First-principles data

formula & symmetry & theory & remark & energy of mixing from SiSbTe3 and SiSbSe3 in the R-3 structure [meV/atom] \\
\hline
triclinic Si$_{2}$Sb$_{2}$TeSe$_{5}$ & P1 & r2SCAN & doubtful: it includes the strain energy of another functional's geometry & 3.153 \\